Computed values

amorphous InGaZnO4 of low density (4.75 g/cm³), O atom (bonded to 2 In and 2 Zn; 2.89 Å from the defect) at interstitial H (charge +1; as a hydroxyl; nearest metals In at 2.6 Å, In at 2.7 Å, Zn at 3.0 Å, Zn at 3.6 Å and Zn at 3.8 Å)
functional: r2SCAN meta-GGA
remark: not checked against measurements; a learned potential made the glass; without the cell's charged background, about 0.2 eV higher per unit of positive charge; with the core hole its sign may differ
initial-state O 1s core-level binding energy shift relative to the O average in the defect-free film: 0.17 eV
defect-induced initial-state shift in the O 1s binding energy of the same atom: 0.36 eV